According to transition-state theory on r2SCAN+rVV10, bis(ethylcyclopentadienyl)ruthenium adsorbed on a full inhibitor layer of benzotriazole (bound by benzotriazole + OH* → C6H4N3* + H2O; 2.1 per nm²), less one molecule per cell, on amorphous SiO$_{2}$ film surface with an areal OH density of 4.1/nm² (in-plane cell area 1.45 nm², pressure of the gas 10 Pa) (remark: not checked against measurements; a better pose may have been missed; one patch of a glass that a learned potential made; the reference layer relaxed to a lower form; the slab has a lower form; with estimated vibrations) has a log10(equilibrium coverage) of the molecularly adsorbed species at 250 °C, as a fraction of sites and with reactions neglected of -6.7.

At the transition-state theory on ωB97M-V//r2SCAN+rVV10 level, Mo(CO)6 adsorbed on a full inhibitor layer of 1-octanethiol (bound by OctSH + OH* → C8H17S* + H2O; 4.5 per nm²) on amorphous Al$_{2}$O$_{3}$ film surface with an areal OH density of 7.2/nm² (in-plane cell area 1.11 nm², pressure of the gas 10 Pa) (remark: not checked against measurements; one patch of a glass that a learned potential made; the slab has a lower form; with estimated vibrations) shows a log10(equilibrium coverage) of the molecularly adsorbed species at 250 °C, as a fraction of sites and with reactions neglected of -8.3.

According to transition-state theory on rev-vdW-DF2//r2SCAN+rVV10, (cyclopentadienyl)tris(dimethylamido)hafnium adsorbed on a full inhibitor layer of butanoic acid (bound by nPrCOOH → C4H7O* + O* + ½ H2; 4.0 per nm²), less one molecule per cell, on bare tungsten(110) (in-plane cell area 1.48 nm², pressure of the gas 10 Pa) (remark: not checked against measurements; with estimated vibrations) has a log10(equilibrium coverage) of the molecularly adsorbed species at 250 °C, as a fraction of sites and with reactions neglected of -5.8.

At the transition-state theory on rev-vdW-DF2//r2SCAN+rVV10 level, MoO2Cl2 adsorbed on a full inhibitor layer of ethanol (bound by EtOH → C2H5O* + ½ H2; 4.7 per nm²), less one molecule per cell, on bare copper(111) (in-plane cell area 1.48 nm², pressure of the gas 10 Pa) (remark: not checked against measurements; a better pose may have been missed; the inhibitors move aside, over an unknown barrier; with estimated vibrations) shows a log10(equilibrium coverage) of the molecularly adsorbed species at 400 °C, as a fraction of sites and with reactions neglected of -4.4.

According to transition-state theory on optB88-vdW//r2SCAN+rVV10, MoCl5 adsorbed on a full inhibitor layer of butanoic acid (bound by nPrCOOH → C4H7O* + O* + ½ H2; 3.9 per nm²) on bare molybdenum(110) (in-plane cell area 1.54 nm², pressure of the gas 10 Pa) (remark: not checked against measurements; the adsorbed precursor is ionized, so this holds only at about one per cell; with estimated vibrations) has a log10(equilibrium coverage) of the molecularly adsorbed species at 400 °C, as a fraction of sites and with reactions neglected of -4.3.

At the transition-state theory on optB88-vdW//r2SCAN+rVV10 level, benzoic acid adsorbed on clean TiN(100) (in-plane cell area 1.16 nm², pressure of the gas 10 Pa) (remark: not checked against measurements) shows a log10(equilibrium coverage) of the molecularly adsorbed species at 250 °C, as a fraction of sites and with reactions neglected of 0.0.

According to transition-state theory on optB88-vdW//r2SCAN+rVV10, methoxo(methyl)bis(methylcyclopentadienyl)hafnium adsorbed on a full inhibitor layer of acetic acid (bound by AcOH + NH2* → C2H3O2* + NH3; 4.3 per nm²), less one molecule per cell, on NH$_{2}$/NH-terminated amorphous Si$_{3}$N$_{4}$ (4.3 NH$_{2}$/nm², 4.3 NH/nm²) (in-plane cell area 1.16 nm², pressure of the gas 10 Pa) (remark: not checked against measurements; one patch of a glass that a learned potential made; the slab has a lower form; with estimated vibrations) has a log10(equilibrium coverage) of the molecularly adsorbed species at 250 °C, as a fraction of sites and with reactions neglected of -2.9.

According to transition-state theory on r2SCAN+rVV10, ethanethiol adsorbed on amorphous HfO$_{2}$ film surface with an areal OH density of 6.7/nm² (in-plane cell area 1.19 nm², pressure of the gas 10 Pa) (remark: not checked against measurements; one patch of a glass that a learned potential made) has a log10(equilibrium coverage) of the molecularly adsorbed species at 250 °C, as a fraction of sites and with reactions neglected of -4.3.

According to transition-state theory on optB88-vdW//r2SCAN+rVV10, bis(cyclopentadienyl)ruthenium adsorbed on a full inhibitor layer of pyridine (bound by pyridine → pyridine*; 2.5 per nm²) on bare ruthenium(0001) (in-plane cell area 1.57 nm², pressure of the gas 10 Pa) (remark: not checked against measurements; with estimated vibrations) has a log10(equilibrium coverage) of the molecularly adsorbed species at 250 °C, as a fraction of sites and with reactions neglected of -4.9.